First-principles data

ωB97X-D3(BJ) gives the gas-phase protolysis Ir(EtCp)(CO)2 + N2H4 → Ir(NH2NH)(CO)2 + EtCpH (EtCpH: 1-ethylcyclopentadiene) a d(Ir-C) for the reacting bond of reactant 1 of 2.23 Å, a BO_Mayer(Ir–C) of the reacting bond in reactant 1 of 1.79, a Hirshfeld charge q_Ir in reactant 1 of 0.04 e, a bond distance d(H–N) (reactant 2, reacting bond) of 1.02 Å and a Mayer bond index for the H-N bond that reacts in the second reactant of 0.99.